DFT results

Crystal	Space group	System	Method	Remark	m$_{e}$* [m0]
Bi2Sb2Se3Te2S	Pm	-	PBE+D3(BJ)	doubtful: the gap is so narrow that the bands may be inverted	0.16
Mo3SeS5	Cm	-	GFN1-xTB (tight binding)	doubtful: it relaxed to a cell whose proportions differ from the given one's by over 8%	0.84
TiSn2S6	C2/m	sheet, 1 layer	DFT (LDA)	-	0.63
Cl4 Cr3 In1 O4	Fmm2	-	PBE+U	doubtful	1.51
Al1 Ga2 O12 Tl3 Zn3	Cm	-	DFT (PBE)	-	0.15
α-PtO2	P-3m1	sheet, 2 layers	PBE+D3(BJ)	-	1.11
Lu2 Nb1 O16 Si4 Ta1	P$\bar{4}$m2	-	DFT (LDA)	-	1.88
Ga1 In3 P4	P$\bar{4}$3m	-	DFT (PBE)	-	0.05